DFT results

Ru-site Zr in amorphous Ru₈₀P₂₀, site-averaged | RPBE on r2SCAN geometries (remark: the same calculation in r2SCAN missed its lab check; a learned potential made the glass; other atoms move most in some hops; some hops end in hardly any well; only 2 sites gave a value; sites were chosen for an easy hop of the host's atom) | activation energy of the vacancy hop relative to Ru's own (barrier difference less binding): -0.90 eV